Computed values

At the WC level, Sb2 Sc3 Se1 in P-3m1 shows a volume of 23.1 Å^3/atom.
At the PET-OMAD-S (machine-learned potential) level, Al1 Au1 Pd1 Zr1 in Imm2 shows a volume of 17.0 Å^3/atom.
At the PBEsol+D3(BJ) level, KBaP in F-43m shows a volume of 34.2 Å^3/atom.
At the r²SCAN-L level, LiBrF2 in R-3m shows a volume of 15.0 Å^3/atom.
According to HSE06 hybrid DFT, HfCoP in P-6m2 has a volume of 14.1 Å^3/atom.
According to r²SCAN+D3(BJ), K2Ca2AsP in P-4m2 has a volume of 31.1 Å^3/atom.
According to r²SCAN+D3(BJ)-ATM, Zr3NbC2N2 in P-6m2 has a volume of 12.0 Å^3/atom.
According to optPBE-vdW, Ba3 Ga2 Pd3 Si1 Zn3 in Cm has a volume of 24.9 Å^3/atom.
At the r2SCAN meta-GGA level, Mg3 S5 Se3 Zn5 in P3m1 shows a volume of 21.9 Å^3/atom.
According to HSE06 hybrid DFT, Cu1 Fe1 P1 in P4/nmm has a volume of 11.9 Å^3/atom.
According to DFT-LDA, Al1 Ge1 Sc1 in P2_1/m has a volume of 17.1 Å^3/atom.
At the HISS level, MgAg2In in Fm-3m shows a volume of 18.9 Å^3/atom.